First-principles data

Compound  Symmetry  System  Method  Remark  Result  experiment
Ta₄HfC₅  C2/m, monoclinic  neutral C vacancy (next to 6 Ta), 30-atom cell  PBEsol  -  density of states within about 0.4 eV of the Fermi level 0.295 states/eV per atom  -
K2NiAs2  Cmcm  (100) surface, 6.4 Å film  LDA  -  electron affinity 1.92 eV  -
B1 AlN  -  (110) face, 5.7 Å film  LDA  -  electron affinity 3.99 eV  AlN (P63mc): electron affinity 1.9 eV
ordered Sn₀.₁₂₅Si₀.₃₇₅Ge₀.₅  P3m1, trigonal  neutral Si self-interstitial, 32-atom cell  r²SCAN+rVV10  -  density of states within about 0.4 eV of the Fermi level 0.102 states/eV per atom  -
ordered W₀.₅Mo₀.₅STe  Cm, monoclinic  -  PBE+D3(BJ)  -  lowest optical phonon at the zone centre (negative if imaginary) 97.15 cm⁻¹  -
CoFe  -  (010) film, about 12 Å thick ({110} on the underlying cubic axes), with Mo for the outermost Fe  PBE  -  density of states within about 0.2 eV of the Fermi level 1.192 states/eV per atom; spin polarisation near the Fermi level -40.30 %; largest spin moment on one atom 2.602 μB  -
SnSi₂O₆  C2, monoclinic  N-on-O substitution (site 2 of 3), 1 in 24  PBEsol  -  net spin moment of the cell 1 μB; largest spin moment on one atom 0.488 μB  -
FeNi  R3̄m, rhombohedral  (101̄0) face, 3.6 Å film  PBE  doubtful: it includes the strain energy of another functional's geometry  surface energy 2.65 J/m2  -
GaInO₃  R3̄, rhombohedral  (0001) face, 9.4 Å film  PBEsol  -  surface energy 1.17 J/m2  -
TaHf₂C₃  Immm, orthorhombic  -  r2SCAN  -  lattice constant a 3.231 Å; lattice constant b 4.566 Å; lattice constant c 9.707 Å; density 13.31 g/cm³; mean distance to the nearest neighbour 2.270 Å; shortest distance between two atoms 2.257 Å  -
WSiC2  R3m  (11-20) surface, 9.3 Å film  WC  doubtful: it includes the strain energy of another functional's geometry  surface energy 2.28 J/m2  -
CaCdCl4  C2/m  sheet, 2 layers  PBE+D3(BJ)  -  cleavage energy 0.20 J/m2  -
LuRbOS  R3m, rhombohedral  -  PBE+D3(BJ)  doubtful  hole mass (harmonic mean over directions) 0.587 m_e  -
Ta₂O₅  Cmmm, orthorhombic  (010) face, 13.1 Å film  r2SCAN  -  mean distance to the nearest neighbour 1.931 Å; distance between the film's outermost nuclei 11.03 Å; shortest distance between two atoms 1.882 Å  -
ZnLi  P4/mmm, tetragonal  neutral Zn vacancy, 32-atom cell, Zn-rich  PBE  doubtful: it includes the strain energy of another functional's geometry  formation energy 0.41 eV  -
In5As2Sb3  Cm  neutral Sb vacancy (site 1 of 3), 30-atom cell  PBE+D3  doubtful  net spin moment of the cell 0.010 μB; largest spin moment on one atom 0.001 μB  -